DFT results

yttrium gold aluminum silicide (Y3AuAl3Si2) in P-62m, #189, (10-10) slab, 17.9 Å film; r2SCAN; electronic DOS in a window of about ±0.2 eV centered on the Fermi energy: 0.394 states/eV per atom
(110)-oriented intermetallic MoPt2Cu surface in P4/mmm, #123, 7.8 Å film; PBEsol; calculated band-gap energy: 0.0 eV
Y5IrZn4 in P4/mmm, (110) surface, 7.4 Å film; PBEsol; electronic DOS in a window of about ±0.2 eV centered on the Fermi energy: 0.847 states/eV per atom
Pd9CuIn2 in P4/mmm, neutral Pd vacancy (site 1 of 4), 24-atom cell, from the pure elements; r²SCAN+D3(BJ)-ATM; defect formation enthalpy ΔHf: 1.2 eV
(100)-oriented intermetallic HfZr2Ga2 surface in P4/mbm, #127, 7.2 Å film; r²SCAN+SOC; WF: 3.8 eV
silver zinc gallium oxide (AgZn2GaO4) in I-42m, #121, (100) slab, 7.2 Å film; r2SCAN; surface energy σ: 1.3 J/m^2
Cu2Ga4P2SeS3 in C2, #5; r2SCAN; bulk modulus: 83 GPa
indium tin oxide (In4SnO8) in C2/m, #12, neutral O-site vacancy (V_O) (next to 4 In), 26-atom cell, from the pure elements; SevenNet-l3i5 (machine-learned potential); defect formation enthalpy ΔHf: 3.6 eV
scandium palladium silicide (ScPd5Si) in P4/mmm, #123, neutral Sc self-interstitial (Sc_i), 28-atom cell; N12; electronic DOS in a window of about ±0.4 eV centered on the Fermi energy: 0.197 states/eV per atom
CaTiF6 in C2/m, (100) surface, 8.2 Å film; HSE06; average nearest-neighbor distance: 1.898 Å; film thickness (nucleus to nucleus): 8.048 Å; minimum nearest-neighbour distance: 1.756 Å
intermetallic Mg7In in Fm-3m, #225, Ga at the In position (Ga_In), 1 in 8; BEEF-vdW (remark: doubtful); electronic DOS in a window of about ±0.4 eV centered on the Fermi energy: 0.422 states/eV per atom
Sr6Rh2Ag in P-31m, (11-20) surface, 11.0 Å film; HSE06; calculated band-gap energy: 0.0 eV
zirconium titanium chromium nitride (Zr2Ti2CrN5) in I4mm, #107; HSE06 (remark: not the ground state); electronic DOS in a window of about ±0.2 eV centered on the Fermi energy: 0.295 states/eV per atom; spin polarization near the Fermi level: -4.41 %; maximum spin magnetic moment on a single atom: 2.786 μ_B
palladium aluminum silicide (PdAl4Si) in I41/amd, #141, (110) slab, 10.5 Å film; HSE06; calculated band-gap energy: 0.0 eV
1T-TiS2 in P-3m1, Zn substituting for Ti, 1 in 9; r²SCAN+rVV10; ΔE_sub: 4.9 eV
Rb2AgCoCl6 in P-3m1, (10-10) surface, 5.9 Å film; TM; IP: 4.9 eV